Calculated properties

r2SCAN+rVV10 predicts that CuBS2 (I-42d) has a bulk modulus B of 127 GPa.

r2SCAN meta-GGA predicts that GeY (I4₁/amd, No. 141) has a bulk modulus B of 83 GPa.

r2SCAN meta-GGA predicts that NaSrScMoO6 (Pc) has a bulk modulus B of 142 GPa.

r2SCAN meta-GGA gives Co₂FeSb₂Ti (P4̄m2, No. 115) a bulk modulus B of 140 GPa.

r2SCAN meta-GGA predicts that Ba₄OSb₂ (Pcca, No. 54) has a bulk modulus B of 25 GPa.

r2SCAN meta-GGA gives InLa₅Ni₂Pd₂ (P2/m, No. 10) a bulk modulus B of 61 GPa.

r2SCAN+rVV10 gives FeK₆S₁₂Sb₅ (C2, No. 5) a bulk modulus B of 19 GPa.

r2SCAN meta-GGA predicts that AcRu₃Ta₂ (P4/mmm, No. 123) has a bulk modulus B of 171 GPa.

r2SCAN meta-GGA predicts that Ga₂GeNi₃ (P6/mmm, No. 191) has a bulk modulus B of 149 GPa.

r2SCAN+rVV10 gives potassium dititanate (C2/m, No. 12) a bulk modulus B of 71 GPa.

r2SCAN meta-GGA predicts that Mg4TiNbRh4 (Cmmm) has a bulk modulus B of 101 GPa.

r2SCAN meta-GGA gives O₉Si₄Sr (Pbcm, No. 57) a bulk modulus B of 44 GPa.

r2SCAN+rVV10 gives Hg₃Te₄Zn (P4̄3m, No. 215) a bulk modulus B of 45 GPa.

r2SCAN+rVV10 gives As₂CaHgSn₂ (P3̄m1, No. 164) a bulk modulus B of 38 GPa.

r2SCAN meta-GGA gives CrFeSn4 (I422) a bulk modulus B of 72 GPa.

r2SCAN meta-GGA gives Mg2Sn3O8 (P63mc) a bulk modulus B of 132 GPa.

r2SCAN+rVV10 predicts that Al₇Cs₂Ge₃Ir₄Ru₈Si₂ (P4mm, No. 99) has a bulk modulus B of 77 GPa.

r2SCAN meta-GGA gives AlAsS₄Zn₄ (I4̄, No. 82) a bulk modulus B of 72 GPa.

r2SCAN meta-GGA gives AlO₆Pd₂ (Pbcn, No. 60) a bulk modulus B of 214 GPa.

r2SCAN meta-GGA gives lutetium scandium oxide (Pnma, No. 62) a bulk modulus B of 182 GPa.

r2SCAN meta-GGA gives NiS₆Sc₇ (R3̄, No. 148) a bulk modulus B of 94 GPa.

r2SCAN meta-GGA predicts that MnRhTe (F4̄3m, No. 216) has a bulk modulus B of 115 GPa.

r2SCAN meta-GGA gives HfO₄Pd (P2/c, No. 13) a bulk modulus B of 204 GPa.

r2SCAN meta-GGA gives BaCu9Ge4 (I4/mcm) a bulk modulus B of 114 GPa.